HSE06 run on ZnLa2Ca (P4mm), neutral Vac_Zn, 32-atom host supercell finished: N(E) within ~0.4 eV of EF = 0.939 states/eV per atom
GGA-PBEsol run on TaNbAl2 (P4/mmm) finished: N(E) within ~0.4 eV of EF = 0.485 states/eV per atom
r²SCAN run on SnRh2Cr (I4/mmm) finished: N(E) within ~0.4 eV of EF = 0.514 states/eV per atom, highest spin moment of any atom = 3.230 Bohr magnetons
HSE06 run on Sn6Ge14As (Cm), middle dopant–dopant configuration finished: N(E) within ~0.4 eV of EF = 0.170 states/eV per atom
GGA-PBEsol run on Y4Po3Te (Pm-3m) finished: N(E) within ~0.4 eV of EF = 0.601 states/eV per atom, highest Gamma-point phonon wavenumber of the calculated cell = 160.1 cm-1
LDA run on TiSi3TaC5 (P3m1) finished: N(E) within ~0.4 eV of EF = 0.205 states/eV per atom
GGA-PBEsol run on ZrSc2Ba3O9 (P-3m1) finished: N(E) within ~0.4 eV of EF = 0.803 states/eV per atom, polycrystalline shear modulus in the Voigt-Reuss-Hill approximation = 71.30 GPa, E_Hill = 182.0 GPa, elastic modulus C11 = 225.7 GPa, elastic modulus C12 = 84.35 GPa, elastic modulus C13 = 96.54 GPa
r²SCAN run on tungsten diboride (R-3m), neutral O_i, 36-atom host supercell finished: N(E) within ~0.4 eV of EF = 0.179 states/eV per atom